DFT (PBE) run on A15 Nb3Au finished: near-Fermi-level density of states (DOS, window half-width ≈ 0.2 eV) = 1.471 states/eV per atom
DFT (PBEsol) run on trigonal RuMo (space group P-3m1) finished: volume per atom = 14 Å^3/atom